When an O atom (bonded to 3 Ga; 3.56 Å from the defect) at an O vacancy (charge 0; the missing O was bonded to 3 Ga; nearest metals Ga at 1.4 Å, Ga at 1.6 Å, Ga at 2.0 Å, Zn at 3.4 Å and Ga at 3.5 Å) in amorphous Ga-Zn oxide (Ga:Zn = 2:1) is calculated with r2SCAN (remark: not checked against measurements; a learned potential made the glass; with the core hole its sign may differ), the O 1s binding energy shift in the initial-state approximation, relative to the O mean in the pristine film is -0.78 eV and the initial-state chemical shift of the O 1s XPS binding energy from the same atom's defect-free value is -0.27 eV.
We ran r2SCAN on an O atom (bonded to 2 In and 1 Ga; 3.72 Å from the defect) at interstitial H (charge -1; as H on metal; nearest metals In at 1.7 Å, Ga at 2.6 Å, In at 2.8 Å, In at 3.0 Å and In at 3.4 Å) in amorphous In-Ga oxide (In:Ga = 2:1) (remark: not checked against measurements; a learned potential made the glass; usually not the lowest form at this charge; includes a lasting rearrangement of the glass; without the cell's charged background, about 0.2 eV higher per unit of positive charge; with the core hole its sign may differ) and found that its O 1s binding energy shift in the initial-state approximation, relative to the O mean in the pristine film is -0.38 eV and its initial-state chemical shift of the O 1s XPS binding energy from the same atom's defect-free value is -0.37 eV.
When an O atom (bonded to 1 In and 2 Ga; 3.50 Å from the defect) at interstitial H (charge +1; as a hydroxyl; nearest metals Ga at 2.3 Å, Ga at 2.4 Å, In at 2.5 Å, Ga at 3.0 Å and In at 3.0 Å) in indium gallium oxide (amorphous, 1 In per 2 Ga) is calculated with r2SCAN (remark: not checked against measurements; a learned potential made the glass; without the cell's charged background, about 0.2 eV higher per unit of positive charge; with the core hole its sign may differ), the O 1s binding energy shift in the initial-state approximation, relative to the O mean in the pristine film is 0.31 eV and the initial-state chemical shift of the O 1s XPS binding energy from the same atom's defect-free value is -0.01 eV.
When an O atom (bonded to 1 In, 1 Ga and 1 Zn; 2.87 Å from the defect) at interstitial H (charge -1; as H on metal; nearest metals Ga at 1.7 Å, Ga at 1.8 Å, Ga at 2.7 Å, Ga at 2.9 Å and Zn at 3.2 Å) in amorphous InGaZnO_x (In/Ga/Zn molar ratio 1/4/1) is calculated with r2SCAN (remark: not checked against measurements; a learned potential made the glass; usually not the lowest form at this charge; without the cell's charged background, about 0.2 eV higher per unit of positive charge; with the core hole its sign may differ), the O 1s binding energy shift in the initial-state approximation, relative to the O mean in the pristine film is -0.54 eV and the initial-state chemical shift of the O 1s XPS binding energy from the same atom's defect-free value is 0.00 eV.
When an O atom (bonded to 3 In and 1 Zn; 3.57 Å from the defect) at interstitial H (charge +1; as a hydroxyl; nearest metals In at 2.6 Å, In at 2.8 Å, In at 2.9 Å, In at 2.9 Å and In at 3.1 Å) in amorphous In-Zn oxide (In:Zn = 5:1) is calculated with r2SCAN (remark: not checked against measurements; a learned potential made the glass; without the cell's charged background, about 0.2 eV higher per unit of positive charge; with the core hole its sign may differ), the O 1s binding energy shift in the initial-state approximation, relative to the O mean in the pristine film is 0.83 eV and the initial-state chemical shift of the O 1s XPS binding energy from the same atom's defect-free value is 0.38 eV.
When an O atom (bonded to 1 In and 2 Ga; 2.71 Å from the defect) at an O vacancy holding one H (charge +1; as H on metal; the missing O was bonded to 1 In and 2 Ga; nearest metals Ga at 1.7 Å, Ga at 2.1 Å, In at 2.5 Å, Ga at 3.0 Å and Zn at 3.6 Å) in amorphous InGaZnO_x (In/Ga/Zn molar ratio 3/2/1) is calculated with r2SCAN (remark: not checked against measurements; a learned potential made the glass; without the cell's charged background, about 0.2 eV higher per unit of positive charge; with the core hole its sign may differ), the O 1s binding energy shift in the initial-state approximation, relative to the O mean in the pristine film is -0.26 eV and the initial-state chemical shift of the O 1s XPS binding energy from the same atom's defect-free value is -0.13 eV.
When an O atom (bonded to 2 In, 1 Ga and 1 Zn; 2.57 Å from the defect) at an O vacancy with one H 2.7 Å away (charge -1; as H on metal; the missing O was bonded to 1 In and 2 Zn; the metals nearest to the vacant site are Zn at 1.2 Å, Zn at 1.8 Å, In at 2.3 Å, Ga at 2.9 Å and Ga at 2.9 Å) in amorphous InGaZnO4 is calculated with r2SCAN (remark: not checked against measurements; a learned potential made the glass; metals trap two of the electrons, and in HSE06 such forms are almost never as stable as charge +1; without the cell's charged background, about 0.2 eV higher per unit of positive charge; with the core hole its sign may differ), the O 1s binding energy shift in the initial-state approximation, relative to the O mean in the pristine film is 0.23 eV and the initial-state chemical shift of the O 1s XPS binding energy from the same atom's defect-free value is -0.18 eV.
We ran r2SCAN on an O atom (bonded to 1 In, 1 Ga and 2 Zn; 3.16 Å from the defect) at an O vacancy with two H 3.6 and 3.9 Å away (charge +2; as one H on metal and a hydroxyl; the missing O was bonded to 1 In and 3 Zn; the metals nearest to the vacant site are Zn at 1.7 Å, Zn at 2.2 Å, Zn at 2.2 Å, In at 2.5 Å and Zn at 3.0 Å) in amorphous InGaZnO_x (In/Ga/Zn molar ratio 2/1/3) (remark: not checked against measurements; a learned potential made the glass; without the cell's charged background, about 0.2 eV higher per unit of positive charge; with the core hole its sign may differ) and found that its O 1s binding energy shift in the initial-state approximation, relative to the O mean in the pristine film is 0.59 eV and its initial-state chemical shift of the O 1s XPS binding energy from the same atom's defect-free value is 0.38 eV.
When an O atom (bonded to 2 Ga and 1 Zn; to 3 Ga and 1 Zn without the defect; 2.88 Å from the defect) at an O vacancy holding one H (charge -1; as H on metal; the missing O was bonded to 3 Ga; nearest metals Ga at 1.6 Å, Ga at 2.1 Å, Ga at 2.2 Å, Zn at 3.2 Å and Ga at 3.6 Å) in gallium zinc oxide (amorphous, 5 Ga per 1 Zn) is calculated with r2SCAN (remark: not checked against measurements; a learned potential made the glass; metals trap two of the electrons; without the cell's charged background, about 0.2 eV higher per unit of positive charge; with the core hole its sign may differ), the O 1s binding energy shift in the initial-state approximation, relative to the O mean in the pristine film is -0.52 eV and the initial-state chemical shift of the O 1s XPS binding energy from the same atom's defect-free value is -0.36 eV.
We ran r2SCAN on an O atom (bonded to 1 In, 1 Ga and 2 Zn; 2.49 Å from the defect) at interstitial H (charge -1; as H on metal; nearest metals Zn at 1.7 Å, Ga at 1.9 Å, Ga at 2.8 Å, In at 2.8 Å and Zn at 2.9 Å) in amorphous InGaZnO_x (In/Ga/Zn molar ratio 1/3/6) (remark: not checked against measurements; a learned potential made the glass; usually not the lowest form at this charge; without the cell's charged background, about 0.2 eV higher per unit of positive charge; with the core hole its sign may differ) and found that its O 1s binding energy shift in the initial-state approximation, relative to the O mean in the pristine film is 0.30 eV and its initial-state chemical shift of the O 1s XPS binding energy from the same atom's defect-free value is -0.11 eV.
When an O atom (bonded to 3 In; 3.04 Å from the defect) at an O vacancy holding one H (charge +1; as H on metal; the missing O was bonded to 3 In; nearest metals In at 2.0 Å, In at 2.3 Å, In at 3.4 Å, In at 3.6 Å and In at 3.8 Å) in indium zinc oxide (amorphous, 2 In per 1 Zn) is calculated with r2SCAN (remark: not checked against measurements; a learned potential made the glass; without the cell's charged background, about 0.2 eV higher per unit of positive charge; with the core hole its sign may differ), the O 1s binding energy shift in the initial-state approximation, relative to the O mean in the pristine film is -0.30 eV and the initial-state chemical shift of the O 1s XPS binding energy from the same atom's defect-free value is -0.06 eV.
When an O atom (bonded to 2 In and 1 Ga; 2.56 Å from the defect) at interstitial H (charge +1; as a hydroxyl; nearest metals Ga at 2.3 Å, In at 2.6 Å, Ga at 2.7 Å, In at 2.9 Å and In at 2.9 Å) in amorphous In-Ga oxide (In:Ga = 1:5) is calculated with r2SCAN (remark: not checked against measurements; a learned potential made the glass; without the cell's charged background, about 0.2 eV higher per unit of positive charge; with the core hole its sign may differ), the O 1s binding energy shift in the initial-state approximation, relative to the O mean in the pristine film is 0.15 eV and the initial-state chemical shift of the O 1s XPS binding energy from the same atom's defect-free value is 0.24 eV.
When an O atom (bonded to 2 In and 2 Zn; 3.63 Å from the defect) at an O vacancy (charge +2; the missing O was bonded to 4 Zn; nearest metals Zn at 2.0 Å, Zn at 2.4 Å, Zn at 2.8 Å, Zn at 2.8 Å and Zn at 3.1 Å) in indium zinc oxide (amorphous, 1 In per 2 Zn) is calculated with r2SCAN (remark: not checked against measurements; a learned potential made the glass; includes a lasting rearrangement of the glass; without the cell's charged background, about 0.2 eV higher per unit of positive charge; with the core hole its sign may differ), the O 1s binding energy shift in the initial-state approximation, relative to the O mean in the pristine film is 0.36 eV and the initial-state chemical shift of the O 1s XPS binding energy from the same atom's defect-free value is 0.25 eV.
We ran r2SCAN on an O atom (bonded to 2 In and 1 Ga; 2.20 Å from the defect) at an O vacancy holding one H (charge -1; as H on metal; the missing O was bonded to 1 In and 2 Ga; nearest metals Ga at 2.0 Å, Ga at 2.2 Å, In at 2.3 Å, In at 2.8 Å and In at 3.5 Å) in indium gallium oxide (amorphous, 1 In per 1 Ga) (remark: not checked against measurements; a learned potential made the glass; metals trap two of the electrons, and in HSE06 such forms are almost never as stable as charge +1; includes a lasting rearrangement of the glass; without the cell's charged background, about 0.2 eV higher per unit of positive charge; with the core hole its sign may differ) and found that its O 1s binding energy shift in the initial-state approximation, relative to the O mean in the pristine film is -0.30 eV and its initial-state chemical shift of the O 1s XPS binding energy from the same atom's defect-free value is 0.23 eV.
When an O atom (bonded to 4 Zn; 3.11 Å from the defect) at an O vacancy holding one H (charge +1; as H on metal; the missing O was bonded to 1 In and 3 Zn; nearest metals Zn at 2.0 Å, Zn at 2.2 Å, In at 2.6 Å, Zn at 2.7 Å and Zn at 3.2 Å) in indium zinc oxide (amorphous, 1 In per 5 Zn) is calculated with r2SCAN (remark: not checked against measurements; a learned potential made the glass; without the cell's charged background, about 0.2 eV higher per unit of positive charge; with the core hole its sign may differ), the O 1s binding energy shift in the initial-state approximation, relative to the O mean in the pristine film is -0.23 eV and the initial-state chemical shift of the O 1s XPS binding energy from the same atom's defect-free value is -0.01 eV.
We ran r2SCAN on an O atom (bonded to 3 In and 1 Zn; 3.59 Å from the defect) at an O vacancy with one H 2.9 Å away (charge -1; as H on metal; the missing O was bonded to 2 In, 1 Ga and 1 Zn; the metals nearest to the vacant site are In at 1.4 Å, Ga at 1.7 Å, In at 2.5 Å, Zn at 2.5 Å and In at 3.6 Å) in amorphous InGaZnO_x (In/Ga/Zn molar ratio 3/1/1) (remark: not checked against measurements; a learned potential made the glass; metals trap two of the electrons, and in HSE06 such forms are almost never as stable as charge +1; without the cell's charged background, about 0.2 eV higher per unit of positive charge; with the core hole its sign may differ) and found that its O 1s binding energy shift in the initial-state approximation, relative to the O mean in the pristine film is -0.50 eV and its initial-state chemical shift of the O 1s XPS binding energy from the same atom's defect-free value is -0.15 eV.